Calculated properties

1. dissociation of adsorbed HCOOH into adsorbed CHOH and O on PF3-precovered Mo(110) (3.6 PF3 per nm²), in-plane cell area 1.12 nm²: rev-vdW-DF2 O-C distance in the transition state (breaking bond) 1.95 Å, magnitude of the transition state's imaginary frequency (rigid slab) 266 cm-1, net Bader charge on the adsorbate in the transition state -1.03 e, zero-point correction to the forward barrier -0.05 eV
2. the reaction HCOOH* → CHOH* + O* on Ir(211) precovered with 1.6 (MeCp) per nm², 1.82 nm² cell: rev-vdW-DF2 O-C distance in the transition state (breaking bond) 1.98 Å, magnitude of the transition state's imaginary frequency (rigid slab) 384 cm-1, net Bader charge on the adsorbate in the transition state -0.58 e, zero-point correction to the forward barrier -0.04 eV
3. O loss from adsorbed HCOOH to give CHOH* and O* on Ru(10-15) after preadsorption of 1.8 C5H5 per nm², in-plane cell area 1.69 nm²: rev-vdW-DF2 O-C distance in the transition state (breaking bond) 1.91 Å, magnitude of the transition state's imaginary frequency (rigid slab) 299 cm-1, net Bader charge on the adsorbate in the transition state -0.74 e, zero-point correction to the forward barrier -0.04 eV